Relaxed structures from a DFT study of the ligand transfer F* + Ga(NMe2)3 → NMe2* + GaF(NMe2)2, which hands NMe2 to a top Zr atom (originally bonded to 6 F) on β-ZrF4(100)

They can include metastable forms and reference structures, such as a clean host or a free molecule. Learned potentials proposed many of the starting structures, and made any amorphous part.

A slab (C6F128GaH18N3Zr32), relaxed in r2SCAN+rVV10 with the first 54 atoms held:
188
Lattice="12.5928 0 0 3.1541 12.1914 0 0 0 30" pbc="T T F"
F 8.293 0.229 6.013
F 3.203 1.425 6
F 3.574 6.325 6.014
F 11.076 7.521 6
F 10.513 4.226 6.604
F 6.764 6.041 6.618
F 5.794 10.322 6.604
F 14.638 12.137 6.617
F 1.495 4.386 6.896
F 9.369 10.482 6.896
F 5.878 0.895 7.079
F 13.751 6.991 7.079
F 4.005 3.724 7.285
F 11.879 9.819 7.285
Zr 4.113 1.719 7.613
Zr 2.83 5.574 7.57
Zr 11.987 7.815 7.613
Zr 10.704 11.67 7.57
F 10.845 2.102 8.087
F 6.126 8.197 8.088
F 8.74 5.354 8.188
F 4.021 11.45 8.188
F 11.486 5.972 8.32
F 6.767 12.068 8.32
F 4.787 5.819 8.4
F 12.66 11.915 8.4
Zr 11.532 0.152 8.48
Zr 10.416 4.125 8.471
Zr 6.812 6.248 8.48
Zr 5.697 10.221 8.471
F 7.436 0.999 9.049
F 2.662 2.151 9
F 2.717 7.094 9.049
F 10.536 8.247 9.001
F 0.376 1.393 9.327
F 5.309 2.244 9.284
F 8.855 3.015 9.265
F 12.305 3.808 9.312
F 6.688 4.335 9.289
F 8.249 7.488 9.327
F 13.182 8.34 9.285
F 4.135 9.111 9.265
F 7.586 9.904 9.312
F 14.561 10.431 9.289
F 2.225 4.56 9.396
F 10.1 10.656 9.396
F 10.72 0.757 10.428
Zr 7.088 2.545 10.386
Zr 1.327 2.974 10.4
F 10.132 5.055 10.414
F 6.001 6.853 10.428
Zr 2.369 8.641 10.386
Zr 9.201 9.069 10.4
F 5.413 11.15 10.414
F 6.18 0.952 11.419
F 14.074 7.045 11.434
F 9.72 7.288 11.445
F 1.836 1.196 11.459
F 8.632 1.635 11.486
F 3.101 3.356 11.478
F 8.032 4.05 11.461
F 3.916 7.734 11.503
F 10.961 9.454 11.496
F 13.492 9.575 11.542
F 3.31 10.145 11.468
F 8.667 10.742 11.534
F 12.283 2.455 11.565
F 5.624 3.465 11.568
F 13.399 4.632 11.559
F 7.58 8.542 11.57
Zr 9.385 5.396 12.338
F 5.588 9.571 12.341
Zr 4.665 11.479 12.349
F 12.211 0.087 12.367
Zr 10.608 1.464 12.362
F 10.292 3.487 12.377
F 7.492 6.185 12.357
Zr 5.887 7.555 12.372
F 12.96 11.786 12.743
F 5.08 5.685 12.768
F 11.387 5.684 12.782
F 6.665 11.777 12.801
F 12.465 7.886 13.144
F 10.566 11.289 13.147
Zr 8.69 12.09 13.139
F 4.582 1.788 13.189
Zr 4.28 3.811 13.174
F 2.69 5.194 13.155
Zr 13.399 5.996 13.165
Zr 12.184 9.917 13.17
F 6.913 1.323 13.874
F 2.181 7.394 13.934
F 1.472 0.625 13.987
F 9.307 1.797 13.97
F 2.581 2.847 13.977
F 8.628 4.345 14.016
F 9.379 6.76 13.964
F 4.614 7.894 14.018
F 10.532 8.953 14.028
F 14.106 9.751 14.038
F 8.356 10.143 14.013
F 3.995 10.371 14.024
F 11.803 1.853 14.08
F 6.217 3.693 14.063
F 13.057 4.084 14.079
F 7.101 7.946 14.072
F 4.989 0.185 15.103
Zr 0.95 2.3 15.145
Zr 7.806 2.734 15.083
F 4.124 4.497 15.137
F 12.773 6.335 15.116
Zr 8.862 8.43 15.118
Zr 3.091 8.816 15.135
F 12.045 10.682 15.11
F 8.167 0.935 16.138
F 2.712 1.481 16.12
F 9.552 3.167 16.112
F 3.426 6.919 16.126
F 6.045 2.252 16.183
F 10.509 7.597 16.2
F 1.853 3.836 16.319
F 8.136 6.809 16.266
F 13.968 8.346 16.269
F 9.734 10.03 16.256
F 2.749 10.49 16.251
F 0.297 0.748 16.355
F 12.107 3.084 16.429
F 4.76 9.022 16.417
F 7.398 9.143 16.399
F 7.371 4.256 16.488
Zr 4.525 1.131 17.02
F 6.799 11.442 16.996
Zr 3.304 5.093 17.064
F 11.429 5.383 17.132
Zr 12.368 7.235 17.063
Zr 11.239 11.245 17.053
F 13.242 11.845 17.146
F 5.357 5.634 17.165
F 4.106 3.183 17.436
F 11.95 9.304 17.361
F 6.234 0.014 17.49
F 14.051 6.041 17.466
Zr 10.655 3.546 17.918
Zr 7.268 5.76 17.864
Zr 6.074 9.736 17.936
F 4.614 11.283 18.017
Zr 15.169 11.776 17.96
F 9.195 5.218 18.206
F 11.395 1.548 18.315
F 6.676 7.657 18.328
F 14.516 10.108 18.639
F 9.095 2.698 18.653
F 4.126 1.024 18.868
F 3.458 5.271 18.932
F 12.1 7.207 18.922
F 11.384 11.343 18.93
F 7.42 10.089 19.21
F 4.712 9.188 19.309
F 11.629 3.986 19.485
F 6.815 5.055 19.546
H 1.631 0.994 19.754
H 2.503 7.896 19.845
N 3.095 11.95 20.126
H 12.754 1.871 20.241
C 0.753 0.968 20.403
H 10.69 0.764 20.514
H 13.587 8.499 20.55
H 13.788 11.18 20.698
C 14.59 8.114 20.785
H 3.162 0.037 20.906
Ga 3.929 10.286 20.936
C 14.393 12.072 20.854
H 1.867 7.163 21.318
H 1.102 0.968 21.438
N 2.779 9.026 21.591
H 7.439 11.073 21.59
C 6.48 11.578 21.76
N 5.414 10.614 21.934
H 14.569 12.188 21.928
H 3.442 0.018 22.654
H 6.703 9.099 22.659
H 13.746 9.714 22.795
C 14.757 9.28 22.877
C 5.768 9.613 22.926
H 4.984 8.86 23.015
H 14.657 8.344 23.444
H 2.774 9.963 23.475
H 5.919 10.074 23.912

A slab (C6F128GaH18N3Zr32), relaxed in r2SCAN+rVV10 with the first 54 atoms held:
188
Lattice="12.5928 0 0 3.1541 12.1914 0 0 0 30" pbc="T T F"
F 8.293 0.229 6.013
F 3.203 1.425 6
F 3.574 6.325 6.014
F 11.076 7.521 6
F 10.513 4.226 6.604
F 6.764 6.041 6.618
F 5.794 10.322 6.604
F 14.638 12.137 6.617
F 1.495 4.386 6.896
F 9.369 10.482 6.896
F 5.878 0.895 7.079
F 13.751 6.991 7.079
F 4.005 3.724 7.285
F 11.879 9.819 7.285
Zr 4.113 1.719 7.613
Zr 2.83 5.574 7.57
Zr 11.987 7.815 7.613
Zr 10.704 11.67 7.57
F 10.845 2.102 8.087
F 6.126 8.197 8.088
F 8.74 5.354 8.188
F 4.021 11.45 8.188
F 11.486 5.972 8.32
F 6.767 12.068 8.32
F 4.787 5.819 8.4
F 12.66 11.915 8.4
Zr 11.532 0.152 8.48
Zr 10.416 4.125 8.471
Zr 6.812 6.248 8.48
Zr 5.697 10.221 8.471
F 7.436 0.999 9.049
F 2.662 2.151 9
F 2.717 7.094 9.049
F 10.536 8.247 9.001
F 0.376 1.393 9.327
F 5.309 2.244 9.284
F 8.855 3.015 9.265
F 12.305 3.808 9.312
F 6.688 4.335 9.289
F 8.249 7.488 9.327
F 13.182 8.34 9.285
F 4.135 9.111 9.265
F 7.586 9.904 9.312
F 14.561 10.431 9.289
F 2.225 4.56 9.396
F 10.1 10.656 9.396
F 10.72 0.757 10.428
Zr 7.088 2.545 10.386
Zr 1.327 2.974 10.4
F 10.132 5.055 10.414
F 6.001 6.853 10.428
Zr 2.369 8.641 10.386
Zr 9.201 9.069 10.4
F 5.413 11.15 10.414
F 6.175 0.952 11.415
F 14.072 7.046 11.434
F 9.72 7.29 11.446
F 1.837 1.196 11.46
F 8.631 1.632 11.485
F 3.104 3.359 11.476
F 8.034 4.047 11.462
F 3.915 7.734 11.508
F 10.964 9.456 11.492
F 13.494 9.575 11.544
F 3.311 10.143 11.471
F 8.666 10.742 11.532
F 12.283 2.455 11.565
F 5.625 3.466 11.57
F 13.402 4.631 11.561
F 7.578 8.542 11.569
Zr 9.385 5.396 12.337
F 7.492 6.182 12.35
F 5.588 9.571 12.346
F 12.212 0.086 12.365
Zr 10.607 1.465 12.361
F 10.293 3.488 12.377
Zr 5.887 7.554 12.372
Zr 4.665 11.478 12.35
F 12.963 11.786 12.746
F 5.079 5.687 12.776
F 11.388 5.686 12.781
F 6.665 11.778 12.801
F 12.465 7.887 13.15
F 10.568 11.294 13.142
Zr 8.691 12.092 13.134
F 4.578 1.789 13.191
Zr 4.278 3.81 13.174
F 2.691 5.198 13.162
Zr 13.399 5.998 13.167
Zr 12.185 9.918 13.169
F 6.913 1.331 13.864
F 2.184 7.402 13.928
F 1.469 0.621 13.987
F 9.307 1.798 13.969
F 2.569 2.848 13.964
F 8.627 4.346 14.014
F 9.379 6.755 13.965
F 4.623 7.899 14.034
F 10.525 8.957 14.013
F 14.103 9.751 14.046
F 8.356 10.148 14.008
F 3.998 10.368 14.034
F 11.8 1.85 14.078
F 6.214 3.698 14.063
F 13.051 4.087 14.079
F 7.107 7.937 14.063
F 5.003 0.19 15.1
Zr 0.945 2.301 15.141
Zr 7.803 2.735 15.08
F 4.118 4.476 15.145
F 12.786 6.334 15.12
Zr 8.864 8.433 15.11
Zr 3.092 8.813 15.143
F 12.035 10.677 15.109
F 8.161 0.932 16.131
F 2.716 1.492 16.105
F 9.544 3.166 16.113
F 3.413 6.897 16.115
F 6.048 2.26 16.186
F 10.522 7.601 16.18
F 1.843 3.834 16.321
F 8.148 6.826 16.283
F 13.972 8.342 16.282
F 9.726 10.023 16.26
F 2.739 10.487 16.252
F 0.301 0.752 16.356
F 12.099 3.087 16.42
F 7.372 9.149 16.353
F 7.369 4.27 16.481
F 4.732 8.992 16.483
Zr 4.524 1.134 17.011
F 6.775 11.454 16.954
Zr 3.293 5.083 17.067
F 11.422 5.386 17.128
Zr 12.366 7.236 17.067
Zr 11.233 11.244 17.053
F 13.235 11.843 17.144
F 5.345 5.625 17.178
F 4.103 3.172 17.443
F 11.95 9.307 17.362
F 6.228 0.015 17.484
F 14.044 6.038 17.483
Zr 10.65 3.549 17.915
Zr 7.262 5.769 17.859
Zr 6.106 9.759 17.927
F 4.597 11.251 17.988
Zr 15.163 11.778 17.96
F 9.187 5.221 18.206
F 11.383 1.552 18.298
F 6.641 7.666 18.31
F 9.091 2.706 18.658
F 14.503 10.123 18.666
F 4.112 0.993 18.855
F 3.442 5.23 18.938
F 12.058 7.214 18.922
F 11.378 11.351 18.929
F 7.577 10.083 19.069
F 11.639 3.979 19.476
F 4.919 9.339 19.499
F 6.813 5.095 19.555
H 1.754 0.887 19.688
H 14.292 7.9 19.876
H 12.942 1.895 20.115
H 3.436 7.573 20.052
N 3.126 11.995 20.105
C 0.872 0.96 20.326
H 10.856 1.002 20.556
C 2.52 7.791 20.599
H 13.741 11.434 20.663
C 11.299 0.047 20.851
H 6.364 11.894 20.855
Ga 3.843 10.299 20.993
H 2.294 6.912 21.215
H 1.211 0.981 21.366
N 2.684 8.956 21.444
H 13.197 9.412 21.648
H 7.224 10.682 21.795
C 6.401 11.411 21.831
H 11.494 0.095 21.927
C 14.101 9.208 22.247
N 5.144 10.78 22.178
H 6.676 12.178 22.569
H 13.878 8.329 22.867
H 14.257 10.052 22.924
H 6.058 9.276 23.371
C 5.249 10.021 23.41
H 4.319 9.49 23.617
H 5.46 10.688 24.257

A slab (C6F128GaH18N3Zr32), relaxed in r2SCAN+rVV10 with the first 54 atoms held:
188
Lattice="12.5928 0 0 3.1541 12.1914 0 0 0 30" pbc="T T F"
F 8.293 0.229 6.013
F 3.203 1.425 6
F 3.574 6.325 6.014
F 11.076 7.521 6
F 10.513 4.226 6.604
F 6.764 6.041 6.618
F 5.794 10.322 6.604
F 14.638 12.137 6.617
F 1.495 4.386 6.896
F 9.369 10.482 6.896
F 5.878 0.895 7.079
F 13.751 6.991 7.079
F 4.005 3.724 7.285
F 11.879 9.819 7.285
Zr 4.113 1.719 7.613
Zr 2.83 5.574 7.57
Zr 11.987 7.815 7.613
Zr 10.704 11.67 7.57
F 10.845 2.102 8.087
F 6.126 8.197 8.088
F 8.74 5.354 8.188
F 4.021 11.45 8.188
F 11.486 5.972 8.32
F 6.767 12.068 8.32
F 4.787 5.819 8.4
F 12.66 11.915 8.4
Zr 11.532 0.152 8.48
Zr 10.416 4.125 8.471
Zr 6.812 6.248 8.48
Zr 5.697 10.221 8.471
F 7.436 0.999 9.049
F 2.662 2.151 9
F 2.717 7.094 9.049
F 10.536 8.247 9.001
F 0.376 1.393 9.327
F 5.309 2.244 9.284
F 8.855 3.015 9.265
F 12.305 3.808 9.312
F 6.688 4.335 9.289
F 8.249 7.488 9.327
F 13.182 8.34 9.285
F 4.135 9.111 9.265
F 7.586 9.904 9.312
F 14.561 10.431 9.289
F 2.225 4.56 9.396
F 10.1 10.656 9.396
F 10.72 0.757 10.428
Zr 7.088 2.545 10.386
Zr 1.327 2.974 10.4
F 10.132 5.055 10.414
F 6.001 6.853 10.428
Zr 2.369 8.641 10.386
Zr 9.201 9.069 10.4
F 5.413 11.15 10.414
F 6.173 0.954 11.418
F 14.07 7.044 11.431
F 9.721 7.289 11.446
F 1.838 1.197 11.461
F 8.631 1.631 11.485
F 3.107 3.362 11.473
F 8.035 4.044 11.463
F 3.914 7.733 11.508
F 10.964 9.455 11.491
F 13.495 9.574 11.545
F 3.311 10.144 11.469
F 8.666 10.743 11.531
F 12.283 2.455 11.565
F 5.626 3.466 11.57
F 13.405 4.63 11.563
F 7.579 8.541 11.568
Zr 9.386 5.395 12.338
F 7.493 6.18 12.346
F 5.589 9.571 12.342
Zr 4.665 11.478 12.349
F 12.212 0.086 12.364
Zr 10.607 1.464 12.361
F 10.294 3.486 12.378
Zr 5.887 7.554 12.371
F 12.963 11.786 12.746
F 5.08 5.687 12.779
F 11.389 5.686 12.779
F 6.664 11.78 12.802
F 12.462 7.887 13.147
F 10.567 11.294 13.14
Zr 8.689 12.09 13.137
F 4.578 1.789 13.201
Zr 4.278 3.81 13.173
F 2.693 5.202 13.164
Zr 13.401 6 13.165
Zr 12.183 9.918 13.17
F 6.913 1.328 13.868
F 2.558 2.852 13.946
F 2.185 7.411 13.92
F 1.468 0.62 13.99
F 9.307 1.795 13.971
F 8.631 4.342 14.018
F 9.379 6.754 13.962
F 4.624 7.903 14.035
F 10.522 8.958 14.013
F 14.097 9.753 14.049
F 8.354 10.145 14.004
F 3.997 10.366 14.026
F 11.801 1.847 14.08
F 6.218 3.696 14.062
F 13.047 4.092 14.081
F 7.107 7.932 14.058
F 5.007 0.182 15.106
Zr 0.949 2.306 15.137
Zr 7.803 2.731 15.08
F 4.117 4.462 15.145
F 12.792 6.34 15.119
Zr 8.859 8.431 15.11
Zr 3.093 8.817 15.143
F 12.027 10.678 15.112
F 8.159 0.927 16.138
F 2.732 1.51 16.087
F 9.546 3.151 16.119
F 3.411 6.891 16.101
F 6.043 2.26 16.189
F 10.523 7.6 16.175
F 2.74 10.51 16.227
F 1.844 3.841 16.321
F 8.149 6.821 16.277
F 13.978 8.347 16.284
F 7.358 9.147 16.336
F 9.719 10.018 16.264
F 0.326 0.758 16.372
F 12.1 3.083 16.419
F 7.377 4.262 16.483
F 4.721 8.998 16.493
Zr 4.521 1.132 17.016
F 6.751 11.465 16.956
Zr 3.3 5.088 17.069
F 11.422 5.382 17.11
Zr 12.365 7.234 17.062
Zr 11.224 11.238 17.055
F 5.355 5.623 17.153
F 13.233 11.824 17.152
F 11.949 9.303 17.364
F 6.224 0.013 17.49
F 4.098 3.18 17.463
F 14.044 6.043 17.487
Zr 10.655 3.552 17.913
Zr 7.264 5.763 17.858
Zr 6.11 9.752 17.939
Zr 15.163 11.777 17.949
F 4.587 11.247 18.026
F 9.193 5.226 18.205
F 11.374 1.546 18.291
F 6.655 7.656 18.305
F 14.556 10.088 18.631
F 9.101 2.72 18.677
F 4.106 0.995 18.859
F 3.466 5.298 18.934
F 12.033 7.199 18.912
F 11.377 11.342 18.932
F 7.645 10.063 19.004
F 11.668 3.976 19.461
F 6.803 5.072 19.543
F 4.986 9.327 19.522
H 1.69 0.864 19.731
H 12.88 1.88 20.148
N 15.641 11.984 20.126
H 14.074 7.891 20.177
C 0.804 0.943 20.363
H 10.811 1.032 20.583
H 13.622 11.479 20.59
H 6.358 11.723 20.723
C 11.207 0.048 20.846
H 13.404 9.42 20.752
C 14.004 8.561 21.045
Ga 3.765 10.333 21.022
H 3.569 7.045 21.102
H 1.138 0.952 21.403
N 2.713 8.945 21.546
H 7.145 10.528 21.749
C 6.387 11.325 21.737
H 13.454 8.018 21.825
H 11.362 0.028 21.93
C 3.476 7.763 21.93
N 5.089 10.858 22.171
H 4.482 8.031 22.255
H 6.75 12.132 22.389
H 2.98 7.247 22.761
C 5.125 10.324 23.517
H 5.846 9.498 23.627
H 4.143 9.956 23.814
H 5.423 11.106 24.23

A slab (C2F127H6NZr32), relaxed in r2SCAN+rVV10 with the first 54 atoms held:
168
Lattice="12.5928 0 0 3.1541 12.1914 0 0 0 30" pbc="T T F"
F 8.293 0.229 6.013
F 3.203 1.425 6
F 3.574 6.325 6.014
F 11.076 7.521 6
F 10.513 4.226 6.604
F 6.764 6.041 6.618
F 5.794 10.322 6.604
F 14.638 12.137 6.618
F 1.495 4.386 6.896
F 9.369 10.482 6.896
F 5.878 0.895 7.079
F 13.751 6.991 7.079
F 4.005 3.724 7.285
F 11.879 9.819 7.285
Zr 4.113 1.719 7.613
Zr 2.83 5.574 7.57
Zr 11.987 7.815 7.613
Zr 10.704 11.67 7.57
F 10.845 2.102 8.087
F 6.126 8.197 8.088
F 8.74 5.354 8.188
F 4.021 11.45 8.188
F 11.486 5.972 8.32
F 6.767 12.068 8.32
F 4.787 5.819 8.4
F 12.66 11.915 8.4
Zr 11.532 0.152 8.48
Zr 10.416 4.125 8.471
Zr 6.812 6.248 8.48
Zr 5.697 10.221 8.471
F 7.436 0.999 9.049
F 2.662 2.151 9
F 2.717 7.094 9.049
F 10.536 8.247 9.001
F 0.376 1.393 9.327
F 5.309 2.244 9.284
F 8.855 3.015 9.265
F 12.305 3.808 9.312
F 6.688 4.335 9.289
F 8.249 7.488 9.327
F 13.182 8.34 9.285
F 4.135 9.111 9.265
F 7.586 9.904 9.312
F 14.561 10.431 9.289
F 2.225 4.56 9.396
F 10.1 10.656 9.396
F 10.72 0.757 10.428
Zr 7.088 2.545 10.386
Zr 1.327 2.974 10.4
F 10.132 5.055 10.414
F 6.001 6.853 10.428
Zr 2.369 8.641 10.386
Zr 9.201 9.069 10.4
F 5.413 11.15 10.414
F 6.2 0.955 11.438
F 14.086 7.051 11.442
F 9.705 7.289 11.447
F 1.831 1.192 11.45
F 8.638 1.644 11.493
F 3.095 3.337 11.492
F 8.028 4.057 11.46
F 13.392 4.643 11.539
F 3.923 7.74 11.489
F 10.963 9.436 11.499
F 3.311 10.148 11.463
F 8.67 10.741 11.535
F 12.281 2.461 11.564
F 5.622 3.471 11.559
F 7.562 8.556 11.565
F 13.497 9.577 11.553
Zr 9.382 5.392 12.342
Zr 4.662 11.486 12.346
F 12.211 0.095 12.362
Zr 10.608 1.465 12.367
F 10.29 3.488 12.386
F 7.495 6.196 12.365
Zr 5.888 7.56 12.368
F 5.573 9.584 12.39
F 5.094 5.684 12.75
F 11.388 5.686 12.768
F 6.669 11.781 12.781
F 12.962 11.784 12.751
F 2.694 5.183 13.118
F 12.482 7.884 13.146
F 10.56 11.266 13.13
F 4.605 1.787 13.18
Zr 4.297 3.817 13.173
Zr 13.401 5.988 13.157
Zr 12.178 9.912 13.173
Zr 8.684 12.082 13.155
F 6.919 1.27 13.939
F 1.5 0.654 13.969
F 9.31 1.798 13.987
F 2.651 2.853 14.038
F 13.086 4.059 14.039
F 8.617 4.341 14.02
F 9.384 6.758 13.966
F 2.181 7.347 13.982
F 4.577 7.882 13.978
F 8.366 10.122 14.018
F 3.904 10.428 14.026
F 11.811 1.858 14.077
F 6.218 3.663 14.068
F 7.083 7.953 14.087
F 10.554 8.931 14.068
F 14.095 9.744 14.072
F 4.908 0.152 15.106
Zr 0.972 2.311 15.141
Zr 7.813 2.728 15.11
F 4.157 4.62 15.109
F 12.712 6.29 15.096
Zr 8.849 8.41 15.135
Zr 3.105 8.821 15.128
F 12.035 10.722 15.097
F 9.559 3.208 16.136
F 4.884 9.255 16.129
F 8.214 0.96 16.198
F 2.654 1.475 16.191
F 6.043 2.194 16.179
F 8.098 6.757 16.227
F 3.499 7.042 16.215
F 13.921 8.297 16.208
F 9.754 10.017 16.242
F 0.268 0.722 16.287
F 1.879 3.879 16.276
F 10.466 7.574 16.259
F 12.13 3.095 16.421
F 7.335 4.224 16.507
F 7.455 9.138 16.485
F 2.671 10.298 16.52
Zr 4.501 1.111 17.045
Zr 12.364 7.218 17.038
Zr 11.23 11.245 17.036
Zr 3.339 5.13 17.051
F 6.723 11.455 17.142
F 13.266 11.785 17.126
F 11.444 5.382 17.186
F 5.385 5.721 17.205
F 11.974 9.306 17.335
F 4.12 3.209 17.353
F 14.077 6.048 17.412
F 9.381 12.164 17.46
Zr 10.71 3.513 17.947
Zr 7.299 5.729 17.899
Zr 15.165 11.832 17.949
Zr 5.996 9.609 17.954
F 9.201 5.117 18.233
F 4.497 11.128 18.267
F 11.679 1.621 18.401
F 6.981 7.641 18.453
F 9.223 2.517 18.632
F 4.544 8.555 18.645
F 4.285 1.127 18.91
F 3.445 5.218 18.923
F 12.269 7.277 18.92
H 14.772 9.572 18.858
F 11.387 11.301 18.916
F 11.552 4.063 19.547
F 6.775 4.914 19.51
F 6.913 10.134 19.518
C 14.416 10.022 19.806
N 14.514 11.476 19.769
H 13.38 9.695 19.938
H 15.056 9.588 20.58
H 10.957 1.039 20.811
C 14.021 12.154 20.945
H 12.967 11.908 21.109
H 14.59 11.857 21.832

A slab (C6F128GaH18N3Zr32), relaxed in r2SCAN+rVV10 with the first 54 atoms held:
188
Lattice="12.5928 0 0 3.1541 12.1914 0 0 0 30" pbc="T T F"
F 8.293 0.229 6.013
F 3.203 1.425 6
F 3.574 6.325 6.014
F 11.076 7.521 6
F 10.513 4.226 6.604
F 6.764 6.041 6.618
F 5.794 10.322 6.604
F 14.638 12.137 6.617
F 1.495 4.386 6.896
F 9.369 10.482 6.896
F 5.878 0.895 7.079
F 13.751 6.991 7.079
F 4.005 3.724 7.285
F 11.879 9.819 7.285
Zr 4.113 1.719 7.613
Zr 2.83 5.574 7.57
Zr 11.987 7.815 7.613
Zr 10.704 11.67 7.57
F 10.845 2.102 8.087
F 6.126 8.197 8.088
F 8.74 5.354 8.188
F 4.021 11.45 8.188
F 11.486 5.972 8.32
F 6.767 12.068 8.32
F 4.787 5.819 8.4
F 12.66 11.915 8.4
Zr 11.532 0.152 8.48
Zr 10.416 4.125 8.471
Zr 6.812 6.248 8.48
Zr 5.697 10.221 8.471
F 7.436 0.999 9.049
F 2.662 2.151 9
F 2.717 7.094 9.049
F 10.536 8.247 9.001
F 0.376 1.393 9.327
F 5.309 2.244 9.284
F 8.855 3.015 9.265
F 12.305 3.808 9.312
F 6.688 4.335 9.289
F 8.249 7.488 9.327
F 13.182 8.34 9.285
F 4.135 9.111 9.265
F 7.586 9.904 9.312
F 14.561 10.431 9.289
F 2.225 4.56 9.396
F 10.1 10.656 9.396
F 10.72 0.757 10.428
Zr 7.088 2.545 10.386
Zr 1.327 2.974 10.4
F 10.132 5.055 10.414
F 6.001 6.853 10.428
Zr 2.369 8.641 10.386
Zr 9.201 9.069 10.4
F 5.413 11.15 10.414
F 6.18 0.951 11.418
F 14.074 7.045 11.433
F 9.72 7.288 11.445
F 1.836 1.196 11.459
F 8.632 1.635 11.486
F 3.101 3.356 11.478
F 8.032 4.05 11.462
F 3.916 7.734 11.503
F 10.96 9.454 11.496
F 13.492 9.575 11.542
F 3.31 10.145 11.468
F 8.667 10.742 11.534
F 12.283 2.455 11.565
F 5.624 3.465 11.567
F 13.399 4.632 11.559
F 7.58 8.541 11.57
Zr 9.385 5.395 12.338
F 5.589 9.571 12.342
Zr 4.665 11.479 12.349
F 12.211 0.087 12.366
Zr 10.608 1.464 12.362
F 10.291 3.486 12.376
F 7.491 6.184 12.358
Zr 5.887 7.555 12.372
F 12.96 11.786 12.744
F 5.079 5.685 12.768
F 11.386 5.682 12.783
F 6.665 11.777 12.802
F 12.465 7.885 13.142
F 10.566 11.288 13.147
Zr 8.69 12.09 13.139
F 4.583 1.788 13.188
Zr 4.28 3.811 13.173
F 2.69 5.194 13.156
Zr 13.399 5.996 13.165
Zr 12.184 9.917 13.17
F 6.914 1.323 13.874
F 2.18 7.394 13.932
F 1.472 0.624 13.987
F 9.308 1.797 13.971
F 2.581 2.846 13.976
F 8.63 4.346 14.017
F 9.379 6.761 13.963
F 4.613 7.895 14.019
F 10.533 8.953 14.029
F 14.105 9.75 14.038
F 8.357 10.142 14.014
F 3.995 10.371 14.024
F 11.803 1.854 14.08
F 6.218 3.693 14.061
F 13.058 4.085 14.08
F 7.101 7.946 14.072
F 4.988 0.185 15.103
Zr 0.951 2.3 15.145
Zr 7.806 2.733 15.083
F 4.125 4.494 15.136
F 12.771 6.336 15.116
Zr 8.862 8.43 15.119
Zr 3.091 8.816 15.135
F 12.045 10.682 15.111
F 8.168 0.935 16.139
F 2.712 1.481 16.12
F 9.552 3.166 16.114
F 3.423 6.918 16.122
F 6.044 2.252 16.181
F 10.508 7.597 16.201
F 2.749 10.49 16.25
F 1.855 3.835 16.319
F 8.136 6.808 16.266
F 13.967 8.346 16.27
F 9.734 10.03 16.256
F 0.298 0.748 16.355
F 12.108 3.085 16.429
F 4.759 9.02 16.42
F 7.398 9.142 16.399
F 7.371 4.255 16.49
Zr 4.525 1.131 17.02
F 6.8 11.441 16.997
Zr 3.305 5.094 17.063
F 11.424 5.384 17.132
Zr 12.368 7.235 17.063
Zr 11.239 11.244 17.053
F 13.243 11.845 17.148
F 5.357 5.638 17.157
F 4.107 3.184 17.437
F 11.95 9.303 17.362
F 6.235 0.015 17.49
F 14.05 6.039 17.466
Zr 10.656 3.545 17.919
Zr 7.265 5.76 17.864
Zr 6.074 9.736 17.937
F 4.614 11.281 18.017
Zr 15.169 11.775 17.96
F 9.191 5.216 18.211
F 11.398 1.548 18.314
F 6.676 7.656 18.329
F 14.519 10.107 18.639
F 9.099 2.695 18.658
F 4.127 1.025 18.868
F 3.462 5.275 18.93
F 12.103 7.206 18.923
F 11.384 11.343 18.93
F 7.419 10.089 19.212
F 4.713 9.188 19.312
F 11.637 3.985 19.482
F 6.798 5.052 19.54
H 1.631 0.995 19.754
H 2.501 7.893 19.85
N 3.096 11.951 20.126
H 12.754 1.872 20.239
C 0.753 0.969 20.402
H 10.688 0.764 20.512
H 13.586 8.512 20.547
H 13.789 11.18 20.698
C 14.585 8.119 20.788
H 3.161 0.038 20.905
Ga 3.928 10.288 20.938
C 14.393 12.073 20.853
H 14.444 7.172 21.325
H 1.101 0.97 21.438
N 2.777 9.029 21.594
H 7.437 11.071 21.587
C 6.48 11.579 21.76
N 5.411 10.619 21.938
H 14.569 12.189 21.928
H 3.446 0.019 22.652
H 6.699 9.101 22.657
H 13.745 9.732 22.79
C 14.752 9.289 22.877
C 5.767 9.617 22.928
H 4.981 8.867 23.023
H 14.641 8.355 23.445
H 2.773 9.967 23.477
H 5.925 10.079 23.913
